DFT results

Formula	Symmetry	Functional	Assured density-of-states mass of the electrons in HSE06 [mₑ]	Limited density-of-states mass of the electrons in HSE06 [mₑ]
As2Ge2MgS2	P-3m1	a calculation of masses (PBEsol's bands fitted to HSE06's, without spin-orbit coupling)	1.29	1.29
SrMg2P2	P-3m1	a calculation of masses (PBEsol's bands fitted to HSE06's, without spin-orbit coupling)	1.32	1.32